DFT results

| Crystal | Space group | Functional | Result |
|---|---|---|---|
| GdZr2Ir3Sb3 | Imm2 | DFT (r2SCAN) | net moment 0.8 μB per atom |
| WRh₃ | P6₃/mmc, No. 194 | DFT (PBE) | density 14.26 g/cm³; energy above competing phases -199 meV/atom; cohesive energy 6.68 eV/atom; states at Fermi level 0.83 per eV per atom |